formula; symmetry; case; functional; remark; electron effective mass [m0]; measured
chromium(III) oxychloride; P2/c; -; LDA; doubtful; 2.41; -
1:2 ordered perovskite barium magnesium niobate; -; under 7.5 GPa; GLLB-SC; -; 0.87; -
ScSbO3; R-3; -; r²SCAN; -; 0.78; -
HfTiO4; Pmc21; -0.75% biaxial strain in the (100) plane; r²SCAN; -; 1.57; -
Li2VNbO6; R3; -; PBE; doubtful; 2.72; -
19H-silicon carbide; -; (10-10)-plane biaxial strain: +1%; GFN1-xTB (tight binding); -; 0.62; unstrained SiC (alpha, wurtzite, P63mc): electron mass 0.6 m_e (300 K)
SnGe4Si7; Cm; +2.25% [010] uniaxial strain, lateral dimensions fixed; GFN1-xTB (tight binding); doubtful: the gap is so narrow that the bands may be inverted; 0.34; -
potassium aurate; Cmcm; -; PBE+D3; doubtful: the k-points may have missed a band edge, or a crossing of bands; 1.23; -
anti-CdCl2-type cesium oxide; -; -; PBEsol; -; 0.35; -
Sc2AlN3; Immm; same cell size and shape as Sc2GaN3; PBEsol; doubtful; 0.33; -
LiAuCl2; R-3m; on the lattice of LiAgCl2; PBE; -; 0.36; -
Pb3ZrTi2O9; P4mm; +2.25% biaxial strain parallel to (001), zero out-of-plane strain; PBE; -; 1.05; -
Sn2GeSiO8; Cmm2; -; SCAN; -; 0.23; -
Sn3SSe5; -; sheet, +1% in-plane biaxial strain; PBEsol; doubtful; 0.32; -
Y3In5N8; Cmm2; (001)-plane biaxial strain: +2.4%; rVV10; -; 0.16; -
WMoS2Se2; Pm; (001)-plane biaxial strain: -3%; rev-vdW-DF2; doubtful; 0.47; -